First-principles data

formula & system & theory & remark & pKa at 25 °C \\
\hline
the aqueous equilibrium [Ga(CH3N5)(OH)(H2O)4]²⁺ ⇌ [Ga(CH3N5)(OH)2(H2O)3]⁺ + H⁺ & ligand, in any protonation state: 5-aminotetrazolate & PBE0-D3(BJ)/SMD//B3LYP-D4 with 12 explicit outer waters & the same calculation in ωB97M-V/SMD missed its lab check; the method's mean absolute error on like measurements is 2.2 log units & 4.6 \\
acid ionization of [In(OH)$_3$(H$_2$O)$_3$] to [In(OH)$_4$(H$_2$O)]⁻ and H⁺ with loss of H$_2$O in aqueous solution & - & r2SCAN-D4/SMD//B3LYP-D4 with 12 explicit outer waters & the same calculation in ωB97M-V/SMD missed its lab check; the method's mean absolute error on like measurements is 2.6 log units & 11.7 \\